Simulation summary

tetragonal yttrium scandium gallium oxide (Y$_{2}$Sc$_{2}$Ga$_{2}$O) (I4/mmm) / HSE06 / energy of formation: -1.41 eV/atom
Sr2Ni10H (Cmmm) / r2SCAN / net moment: 0.35 μB/atom
zircon (ZrSiO$_{4}$) / a photodiode's simulation (drift-diffusion, with HSE06's gap and AMSET on r2SCAN's bands) / quantum efficiency at 248 nm: 0.00 %
orthorhombic intermetallic BaPdIn$_{3}$ (Cmcm) / r2SCAN+rVV10 / energy of formation: -0.62 eV/atom